Computed values

We ran PBE+D3(BJ) on a sheet of BiSbTe3 (two layers, turned 180°, Te over Te) and found that its lattice parameter along the a axis is 4.290 Å, its ⟨d_NN⟩ is 3.052 Å, its thickness d from the bottommost to the topmost atom is 18.77 Å and its centre-to-centre interlayer spacing is 11.27 Å.
When an atomically thin sheet of Bi2Se2Te (two monolayers in the same orientation, selenium above tellurium) is calculated with r2SCAN+D3(BJ), the lattice parameter along the a axis is 4.226 Å, the ⟨d_NN⟩ is 2.940 Å, the thickness d from the bottommost to the topmost atom is 17.22 Å and the centre-to-centre interlayer spacing is 9.963 Å.
We ran PBE+D3(BJ) on an atomically thin sheet of Pt3Se4Te2 (two monolayers in the same orientation, selenium above tellurium) and found that its lattice parameter along the a axis is 3.863 Å, its ⟨d_NN⟩ is 2.581 Å, its thickness d from the bottommost to the topmost atom is 27.22 Å and its centre-to-centre interlayer spacing is 14.68 Å.
When an atomically thin sheet of TiSe2 (two monolayers in the same orientation, selenium above titanium) is calculated with PBE+D3(BJ), the lattice parameter along the a axis is 3.475 Å, the ⟨d_NN⟩ is 2.545 Å, the thickness d from the bottommost to the topmost atom is 9.312 Å and the centre-to-centre interlayer spacing is 6.173 Å.
We ran PBE+D3(BJ) on an atomically thin sheet of InGaTe2 (bilayer, parallel stacking, Te above a hollow site) and found that its lattice parameter along the a axis is 4.182 Å, its ⟨d_NN⟩ is 2.691 Å, its thickness d from the bottommost to the topmost atom is 13.81 Å and its centre-to-centre interlayer spacing is 8.488 Å.
When a sheet of InGaSe2 (two layers, turned 180°, Se over In) is calculated with PBE+D3(BJ), the lattice parameter along the a axis is 3.892 Å, the ⟨d_NN⟩ is 2.572 Å, the thickness d from the bottommost to the topmost atom is 13.35 Å and the centre-to-centre interlayer spacing is 8.220 Å.
We ran rev-vdW-DF2 on an atomically thin sheet of CoBr2 (parallel-stacked bilayer, Br on top of Br) and found that its lattice parameter along the a axis is 3.677 Å, its ⟨d_NN⟩ is 2.566 Å, its thickness d from the bottommost to the topmost atom is 9.523 Å and its centre-to-centre interlayer spacing is 6.640 Å.
We ran PBE+D3(BJ) on an atomically thin sheet of InGaS2 (two monolayers in the same orientation, sulfur above gallium) and found that its lattice parameter along the a axis is 3.723 Å, its ⟨d_NN⟩ is 2.443 Å, its thickness d from the bottommost to the topmost atom is 12.86 Å and its centre-to-centre interlayer spacing is 7.917 Å.
When a sheet of WSSe (two layers, turned 180°, S over Se) is calculated with PBE+D3(BJ), the lattice parameter along the a axis is 3.217 Å, the ⟨d_NN⟩ is 2.454 Å, the thickness d from the bottommost to the topmost atom is 10.07 Å and the centre-to-centre interlayer spacing is 6.806 Å.
When Ga4PAsSb2 (Cm) is calculated with r²SCAN, the lattice parameter along the a axis is 13.75 Å, the b-axis length is 4.137 Å, the unit-cell edge length c is 7.167 Å, the mass per unit volume is 5.197 g/cc, the ⟨d_NN⟩ is 2.462 Å and the lattice parameter β (conventional cell) is 100.0 degrees.
When an atomically thin sheet of InGaSSe is calculated with r2SCAN+D3(BJ), the lattice parameter along the a axis is 3.803 Å, the ⟨d_NN⟩ is 2.491 Å and the thickness d from the bottommost to the topmost atom is 4.969 Å.
We ran GGA-PBEsol on In2AlAs2Sb (P3m1) and found that its lattice parameter along the a axis is 4.325 Å, its unit-cell edge length c is 10.55 Å, its mass per unit volume is 5.133 g/cc, its ⟨d_NN⟩ is 2.578 Å and its average distance from Al to its 4 nearest neighbors is 2.603 Å.
We ran PBE+D3(BJ) on an atomically thin sheet of MoTe2 and found that its lattice parameter along the a axis is 3.502 Å, its ⟨d_NN⟩ is 2.719 Å and its thickness d from the bottommost to the topmost atom is 3.637 Å.
As measured, LaAlO3 (Pm-3m) has a = 3.81 Å (cubic, high-temperature phase, above 435 C). As measured, LaAlO3 (perovskite, R-3c) has a density of 6.532 g/cm³ (from unit-cell volume). When cubic perovskite LaAlO3 is calculated with GGA-PBEsol, the lattice parameter along the a axis is 3.771 Å, the mass per unit volume is 6.622 g/cc, the ⟨d_NN⟩ is 2.042 Å and the average distance from Al to its 6 nearest neighbors is 1.886 Å.
When SnPtSe4 (C2/m) is calculated with rev-vdW-DF2, the lattice parameter along the a axis is 12.99 Å, the b-axis length is 3.825 Å, the unit-cell edge length c is 6.601 Å, the mass per unit volume is 7.316 g/cc, the ⟨d_NN⟩ is 2.574 Å and the lattice parameter β (conventional cell) is 119.3 degrees.
When an atomically thin sheet of BiSbSe3 (two monolayers stacked with a 180° twist, selenium above bismuth) is calculated with PBE+D3(BJ), the lattice parameter along the a axis is 4.068 Å, the ⟨d_NN⟩ is 2.861 Å, the thickness d from the bottommost to the topmost atom is 16.56 Å and the centre-to-centre interlayer spacing is 9.602 Å.